Computed values

Task: estimate the r²SCAN+rVV10 result for (001)-oriented polar orthorhombic Hf$_{0.5}$Zr$_{0.5}$O$_{2}$ (space group Pca2_1) between short-circuited (110)-oriented molybdenum electrodes (8 cation planes thick, ordered alloy, bcc Mo strained to fit the film, abrupt single-domain model, polarization counted from cubic fluorite, with Ta in place of the metal of the electrode's first plane at its top interface, polarized away from the top interface, planes counted from the interface that the polarization points away from) (remark: not checked against measurements).
Answer: out-of-plane polar cation-anion offset in cation plane 2 0.28 Å, out-of-plane polar cation-anion offset in cation plane 3 0.29 Å, out-of-plane polar cation-anion offset in cation plane 4 0.29 Å, out-of-plane polar cation-anion offset in cation plane 5 0.30 Å, out-of-plane polar cation-anion offset in cation plane 6 0.30 Å and out-of-plane polar cation-anion offset in cation plane 7 0.29 Å